At the HSE06 ΔSCF on r²SCAN+rVV10 geometries level, a surface Si atom (bonded to 3 Si, and to S of the adsorbate; 0.2 Å below the adsorbate-free surface's top heavy atom) beside reacted H2S (split into SH (on Si) and H (on Si)) on clean (100) surface of silicon with p(2×2) ordering of buckled dimers (coverage 0.85 per nm²) (remark: its lab check passed, but had no case like this; other products may be lower) shows a core-level Si 2p3/2 binding energy (from the vacuum level of the adsorbate-free surface, calibrated to one measured line) of 104.59 eV and a core-level Si 2p3/2 binding-energy shift (relative to the substrate's own line) of 0.30 eV.

According to HSE06 ΔSCF on r²SCAN+rVV10 geometries, a Si atom (in C6H16NSi; bonded to 2 H and N, and to O of the surface) of reacted SiH3(NiPr2) (split into C6H16NSi (on O) and H (on Si)) on dried amorphous SiO2, with strained, exposed Si and 1.4 free OH per nm² (coverage 0.69 per nm²) (remark: its lab check passed, but had no case like this; one small patch, and a learned potential made the glass; the surface is metastable, as it has a lower form; other products may be lower) has a core-level Si 2p3/2 binding energy (from the vacuum level of the adsorbate-free surface, calibrated to one measured line) of 106.89 eV and a core-level Si 2p3/2 binding-energy shift (relative to the substrate's own line) of -1.96 eV.